When the band of the bend of OH bonded to two Hf (the highest in wavenumber of 5 such; one mode per cell) at the reacting site after the step O-H* + HfBr4 → O-HfBr3* + HBr on hydroxylated monoclinic HfO2(-111), with 2.3 terminal OH and 2.3 bridging OH per nm² (1.3 nm² cell) is calculated with GGA-PBEsol (remark: such values missed their lab check in r2SCAN+rVV10; the product may have lower forms), the harmonic vibrational frequency is 1155 1/cm.
We ran PBEsol + Landauer transport on Ni substituting for Si at the Σ11 (113)[1-10] symmetric tilt grain boundary in fluorite CoSi2 (2.13 solute atoms per nm²) (remark: the same calculation in r2SCAN missed its lab check on pure metals' clean boundaries; may not be converged) and found that its added area-specific resistance vs. the undoped boundary is -0.42 fΩ m², its areal resistance is 1.45 fΩ m², its ⟨R⟩, average electron reflection probability is 54.1 % and its conductance per area from the Landauer formula is 0.3720 ×10¹⁵ S/m².
We ran RPBE on r2SCAN geometries on Zn on Zr's site in ZrN (Fm-3m) (remark: not checked against measurements) and found that its heat of solution of zinc (references: bulk Zn and bulk Zr) is 3.64 eV.
We ran r2SCAN ΔSCF on r2SCAN+rVV10 geometries on a C atom (in a molecule with no bond to the surface; bonded to 2 H, N and C; one of 3 alike) of intact adsorbed NEt3 on hydroxylated α-cristobalite SiO2(101) (single silanols, 4.9 OH/nm²) (coverage 0.61 per nm²) (remark: not checked against measurements) and found that its core-level C 1s binding-energy shift (relative to C bonded to 2 H, N and C in gaseous NEt3) is 0.47 eV, its initial-state part of the C 1s shift (relative to C bonded to 2 H, N and C in gaseous NEt3) is 1.07 eV and its final-state (screening) part of the C 1s shift (relative to C bonded to 2 H, N and C in gaseous NEt3) is -0.60 eV.
We ran LAK + Boltzmann transport with a constant relaxation time on Lu3Ge4 (Cmcm) (r2SCAN structure, axes a < b < c) (remark: the same calculation in r2SCAN missed its lab check on Hall coefficients for a constant mean free path) and found that its ordinary low-field Hall coefficient R_H for B ∥ a at 295 K (negative for electrons) is 5.27 ×10⁻¹⁰ m³/C, its low-field Hall coefficient R_0 for H ∥ b at T = 295 K is 10.3 ×10⁻¹⁰ m³/C, its normal Hall coefficient at 295 K in a weak magnetic field parallel to c (negative for n-type conduction) is 8.52 ×10⁻¹⁰ m³/C and its orientationally averaged weak-field ordinary Hall coefficient at 295 K is 8.02 ×10⁻¹⁰ m³/C.
When the reaction Sn* + 4 F* + SiH4(g) → Sn vacancy + SnHF3(g) + SiH3F(g) at a top Sn atom (originally bonded to 5 O and 1 F) on fluorinated rutile SnO2(110) slab with 9.3 surface F per nm² (1.29 nm² cell) is calculated with HSE06-D3(BJ)//r2SCAN+rVV10 (remark: r2SCAN+rVV10 missed its lab check on which materials etch; sensitive to the slab's thickness), the net reaction energy per atom removed is 4.67 eV.
We ran r2SCAN+rVV10 on a shorted capacitor of polar (Pca21) ZrO2 (001) between RhAl(110) electrodes (8 cation planes thick, CsCl-type RhAl strained to fit the film, abrupt single-domain model, polarization counted from cubic fluorite, at the interface that the polarization points toward) (remark: not checked against measurements; the film reconstructed here) and found that its number of contacts from film O to electrode Al, normalized by interface area is 3.8 per nm², its shortest O(film)–Al(electrode) distance is 1.82 Å, its average contact length d_avg from oxygen in the film to aluminum in the electrode is 1.91 Å, its number of contacts from film O to electrode Rh, normalized by interface area is 2.5 per nm², its shortest O(film)–Rh(electrode) distance is 2.15 Å and its average contact length d_avg from oxygen in the film to rhodium in the electrode is 2.19 Å.
When the gas-phase reaction Ta(CH3O)5 → Ta(CH3O)3(HCHO) + CH3OH is calculated with r2SCAN+rVV10//PBE0-D3(BJ) (remark: not checked against measurements), the reaction enthalpy at 298 K is 192.8 kJ/mol.
When the silyl-transfer reaction NbF5 + Si2H6 → Nb(SiH3)F4 + SiH3F in the gas phase is calculated with ωB97X-D3(BJ), the newly formed Nb–Si bond distance in product 1 is 2.61 Å, the Nb-Si Mayer BO (bond formed, product 1) is 0.98, the charge on Nb in the first product from Hirshfeld population analysis is 0.95 e, the length of the newly formed Si–F bond in the second product is 1.61 Å, the Mayer bond order (MBO) of the newly formed Si–F bond in the second product is 1.06 and the charge on the silicon centre in the second product by Hirshfeld partitioning is 0.43 e.
When an isolated pair of neutral Zn and Xe atoms (lowest electronic state found, classical scattering by the repulsive part of the potential, by centre-of-mass energy) is calculated with scalar-relativistic Hartree-Fock (remark: not checked against measurements), the momentum-transport cross section for collisions at 100 eV is 4.71 Å², the momentum-transport cross section for collisions at 300 eV is 2.93 Å², the momentum-transport cross section for collisions at 1000 eV is 1.64 Å² and the momentum-transport cross section for collisions at 3000 eV is 0.857 Å².
We ran transition-state theory on optB88-vdW//r2SCAN+rVV10 on the reaction HfCpCl3 → Hf(C5H5)Cl2* + Cl* (HfCpCl3 = trichloro(cyclopentadienyl)hafnium) at a full inhibitor layer of aniline (bound by aniline → C6H6N* + ½ H2; 2.0 per nm²) on bare W(110) surface (1.48 nm² cell, gas at 10 Pa) (remark: not checked against measurements; from a constrained structure, not a true saddle; with estimated vibrations) and found that its log10 of the first-order rate constant for reaction of the adsorbed species, in s⁻¹, at 250 °C is 12.5.
We ran r²SCAN on a Zn atom (neighbours O at 1.93, 1.97, 2.01 and 2.02 Å; nearest metal In at 3.05 Å; 2.17 Å from the defect) at interstitial H (charge +1; as a hydroxyl; nearest metals Zn at 2.2 Å, Ga at 2.5 Å, In at 2.7 Å, In at 2.7 Å and In at 2.7 Å) in amorphous In-Ga-Zn oxide (In:Ga:Zn = 5:1:3) (remark: such values missed their lab check; a learned potential made the glass; the structure isn't a minimum in HSE06) and found that its C_Q(⁶⁷Zn) is -18.5 MHz and its asymmetry parameter of the nuclear quadrupole interaction is 0.39.
We ran r²SCAN on an O atom (bonded to 2 In and 2 Zn; 3.52 Å from the defect) at an O vacancy holding one H (charge +1; as H on metal; the missing O was bonded to 2 In, 1 Ga and 1 Zn; nearest metals Ga at 1.7 Å, In at 2.4 Å, Zn at 2.6 Å, In at 2.8 Å and Zn at 3.2 Å) in amorphous InGaZnO4 (a-InGaZnO4) (remark: not checked against measurements; a learned potential made the glass; without the cell's charged background, about 0.2 eV higher per unit of positive charge; with the core hole its sign may differ) and found that its O 1s binding energy shift in the initial-state approximation, relative to the O mean in the pristine film is -0.10 eV and its initial-state contribution to the O 1s binding energy shift, referenced to the same atom with no defect present is 0.14 eV.
We ran r2SCAN+rVV10 on 1,2,4-triazole adsorbed on bare Ru(0001) (1.01 nm² cell) and found that its non-dissociative adsorption energy (negative if bound) is -1.63 eV.
When a free-standing (001) slab of polar orthorhombic (Pca21) Hf0.5Zr0.5O2 with 2 cation layers (polar axis c, Hf and Zr in alternate planes, with 2 H2O taken up on each face per 26 Å² cell) is calculated with LDA on r2SCAN+rVV10 geometries (remark: not checked against measurements; it may have no barrier to the lower form; sensitive to the arrangement of H; only metastable), the vacuum level (VL) offset of the +P face with respect to the −P face is -0.26 eV.
We ran transition-state theory on r2SCAN+rVV10 on the reaction pyrrole → C4H4N* + H* (by C-H scission) on bare Cu(111) surface (0.88 nm² cell, gas at 10 Pa) (remark: this method missed its lab check on sticking probabilities; with estimated vibrations) and found that its log10(A / s⁻¹) for the reaction from the adsorbed state at 250 °C is 12.8 and its log10 of the first-order rate constant for reaction of the adsorbed species, in s⁻¹, at 250 °C is 1.0.